compound  symmetry  functional  remark  result
WInO4  Cmmm  MACE-MPA-0 (machine-learned potential)  doubtful: it relaxed to a cell whose proportions differ from the given one's by over 8%  VRH shear modulus G 74.83 GPa; polycrystalline Young's modulus (Hill) 197.4 GPa; polycrystalline Poisson's ratio ν (Hill average) 0.319; longitudinal sound velocity vl (polycrystalline) 5.973 km/s; speed of sound (shear waves, polycrystal) 3.080 km/s; Debye temperature derived from elastic moduli 439.8 K
AuAgBr3Cl  Cc  rVV10  -  VRH shear modulus G 7.09 GPa; polycrystalline Young's modulus (Hill) 19.27 GPa; max. Γ phonon freq. (computed cell) 279.9 cm-1; energy of mixing ΔE_mix (reference states: AgAuCl4 and AgAuBr4, both in space group C2/c) 3.626 meV atom⁻¹; polycrystalline Poisson's ratio ν (Hill average) 0.360
B2NP  P3m1  PBEsol  -  VRH shear modulus G 192.8 GPa; polycrystalline Young's modulus (Hill) 449.4 GPa; single-crystal elastic constant C11 469.0 GPa; single-crystal elastic constant C12 92.85 GPa; single-crystal elastic constant C13 61.10 GPa; single-crystal elastic constant C33 665.0 GPa
AuAg5Hf6  Cmm2  PET-OMat-S (machine-learned potential)  -  VRH shear modulus G 54.90 GPa; polycrystalline Young's modulus (Hill) 142.2 GPa; polycrystalline Poisson's ratio ν (Hill average) 0.295; longitudinal sound velocity vl (polycrystalline) 3.850 km/s; speed of sound (shear waves, polycrystal) 2.075 km/s; Debye temperature derived from elastic moduli 255.7 K
HgCd3S3Se  Pm  SevenNet-l3i5 (machine-learned potential)  -  VRH shear modulus G 14.76 GPa; polycrystalline Young's modulus (Hill) 40.38 GPa; polycrystalline Poisson's ratio ν (Hill average) 0.368; longitudinal sound velocity vl (polycrystalline) 3.611 km/s; speed of sound (shear waves, polycrystal) 1.652 km/s; Debye temperature derived from elastic moduli 183.9 K
SnGe2SiS8  P-4  r2SCAN  -  VRH shear modulus G 15.21 GPa; polycrystalline Young's modulus (Hill) 37.36 GPa; single-crystal elastic constant C11 42.38 GPa; single-crystal elastic constant C12 0.06 GPa; single-crystal elastic constant C13 23.70 GPa
LiNaRb2Te2  P-4m2  PBEsol  -  VRH shear modulus G 9.48 GPa; polycrystalline Young's modulus (Hill) 24.30 GPa; single-crystal elastic constant C11 33.47 GPa; single-crystal elastic constant C12 9.00 GPa; single-crystal elastic constant C13 13.74 GPa
CoRh4  I4/m  MACE-MPA-0 (machine-learned potential)  -  VRH shear modulus G 136.5 GPa; polycrystalline Young's modulus (Hill) 349.6 GPa; single-crystal elastic constant C11 419.9 GPa; single-crystal elastic constant C12 171.8 GPa; single-crystal elastic constant C13 203.1 GPa; single-crystal elastic constant C33 395.1 GPa
YCuGa2Al4  P4/mmm  MACE-MPA-0 (machine-learned potential)  -  VRH shear modulus G 47.13 GPa; polycrystalline Young's modulus (Hill) 120.5 GPa; single-crystal elastic constant C11 154.9 GPa; single-crystal elastic constant C12 50.04 GPa; single-crystal elastic constant C13 69.60 GPa; single-crystal elastic constant C33 129.0 GPa
Pt3NiTi4Ge4  P-43m  PET-OMAD-S (machine-learned potential)  -  VRH shear modulus G 67.35 GPa; polycrystalline Young's modulus (Hill) 176.6 GPa; max. Γ phonon freq. (computed cell) 299.8 cm-1; energy of mixing ΔE_mix (reference states: TiPtGe and TiNiGe, both in space group F-43m) 11.89 meV atom⁻¹; polycrystalline Poisson's ratio ν (Hill average) 0.311; longitudinal sound velocity vl (polycrystalline) 5.122 km/s
Ga3AlTeSe2S  Pm  PET-MAD-S 1.6+D3(BJ) (machine-learned potential)  -  VRH shear modulus G 20.86 GPa; polycrystalline Young's modulus (Hill) 51.36 GPa; max. Γ phonon freq. (computed cell) 425.6 cm-1; energy of mixing ΔE_mix (reference states: Ga4TeSe2S and Al4TeSe2S, both in space group Pm) 4.093 meV atom⁻¹; polycrystalline Poisson's ratio ν (Hill average) 0.231
Zn2VO4  C2/m  MACE-MPA-0 (machine-learned potential)  -  VRH shear modulus G 42.59 GPa; polycrystalline Young's modulus (Hill) 115.8 GPa; polycrystalline Poisson's ratio ν (Hill average) 0.359; longitudinal sound velocity vl (polycrystalline) 6.305 km/s; speed of sound (shear waves, polycrystal) 2.957 km/s; Debye temperature derived from elastic moduli 433.3 K
BiInSe2  R3m  r2SCAN  -  VRH shear modulus G 11.68 GPa; polycrystalline Young's modulus (Hill) 30.15 GPa; single-crystal elastic constant C11 54.28 GPa; single-crystal elastic constant C12 21.54 GPa; single-crystal elastic constant C13 14.15 GPa
AlSnTe3  P-31m  rVV10  -  VRH shear modulus G 8.00 GPa; polycrystalline Young's modulus (Hill) 21.87 GPa; single-crystal elastic constant C11 72.43 GPa; single-crystal elastic constant C12 28.12 GPa; single-crystal elastic constant C13 10.23 GPa
CaB2ZrO6  R-3c  MACE-MPA-0 (machine-learned potential)  -  VRH shear modulus G 44.78 GPa; polycrystalline Young's modulus (Hill) 117.8 GPa; single-crystal elastic constant C11 213.4 GPa; single-crystal elastic constant C12 73.18 GPa; single-crystal elastic constant C13 64.88 GPa; single-crystal elastic constant C33 144.9 GPa
GaCuCl4  I-4  PBEsol  -  VRH shear modulus G 6.07 GPa; polycrystalline Young's modulus (Hill) 14.22 GPa; single-crystal elastic constant C11 11.93 GPa; single-crystal elastic constant C12 0.43 GPa; single-crystal elastic constant C13 7.74 GPa